Simulation summary

Compound; Symmetry; Theory; Result
LaZrAs2; R-3m; DFT (r2SCAN); B_0 95 GPa
LaAc2GaN3; Cmc21; DFT (r2SCAN); calculated energy gap 0.00 eV